DFT results

Co3PtGeSi3 (Pm) by DFT-PBEsol -> average Pt-site bond length (10 nearest neighbors) 2.583 angstrom
monoclinic ordered PtGe0.125Si0.875 (Cm, no. 8) by DFT-PBEsol -> average Pt-site bond length (10 nearest neighbors) 2.674 angstrom